First-principles data

We ran PBE on lutetium sulfide [Pnma] and found that its B_0 is 80 GPa.

We ran r2SCAN+rVV10 on Tl2HgGeTe4 [I-42m] and found that its B_0 is 28 GPa.

We ran r2SCAN on intermetallic ReAl [P4/nmm] (spin polarization neglected) and found that its B_0 is 238 GPa.

When EuYON [P4/mmm] is calculated with r2SCAN, the B_0 is 133 GPa.

We ran r2SCAN+rVV10 on Tl5YS4 (thallium yttrium sulfide) [P2/m] and found that its B_0 is 32 GPa.

When TaRu3B (tantalum ruthenium boride) [Pm-3m] is calculated with r2SCAN, the B_0 is 295 GPa.

We ran r2SCAN+rVV10 on Cs5Nb2S4Br9 [Immm] and found that its B_0 is 16 GPa.

When intermetallic Mg3Au2In4 [I4/mmm] is calculated with PBE, the B_0 is 45 GPa.

When ε-Au3In is calculated with r2SCAN, the B_0 is 125 GPa.

When HfTaBe2B2 [P63/mmc] is calculated with r2SCAN, the B_0 is 218 GPa.

When ThCr2Si2-type BaNi2As2 is calculated with r2SCAN, the B_0 is 70 GPa.

We ran r2SCAN+rVV10 on Sc2GeF8 [P4/nmm] and found that its B_0 is 27 GPa.